Task: estimate the DFT (PBE) result for alpha-LaC₂ (110) (11.2 Å film).
Answer: surface energy per unit area 0.55 J m-2